DFT results

ordered ZnSnSb₀.₅As₁.₅ in C2; Boltzmann equation in r2SCAN+rVV10; off-diagonal share of the lattice thermal conductivity at room temperature from r2SCAN Boltzmann transport: 0.82 %; κL anisotropy (max/min) at room temperature from the r²SCAN phonon BTE: 1.08; r2SCAN BTE phonon thermal conductivity κph in the direction of poorest heat conduction at room temperature: 12.46 W/(m K); mean fractional phonon linewidth at room temperature from r²SCAN Boltzmann transport calculations: 1.04 %; r²SCAN+rVV10 κl,avg at room temperature: 13.0 W/(m K)